DFT results

LDA run on Cd1 Pd1 Y1 (F-43m) finished: mean Fermi velocity ⟨v_F⟩ = 5.235 10⁵ m/s
PBE run on Nb3 Ti1 (P2/m), in the unit cell of HfNb3 (remark: doubtful) finished: mean Fermi velocity ⟨v_F⟩ = 2.989 10⁵ m/s
revPBE run on Al2 Nb1 (Fm-3m) (remark: doubtful) finished: mean Fermi velocity ⟨v_F⟩ = 3.682 10⁵ m/s
PBE run on Eu2SeTe (R-3m), -1.6% biaxial strain in the (0001) plane finished: mean Fermi velocity ⟨v_F⟩ = 1.466 10⁵ m/s, maximum atom-resolved spin moment = 6.600 μ_B, strain energy = 3.947 meV per atom, half-trace of the in-plane stress tensor (compression negative) = -1.133 GPa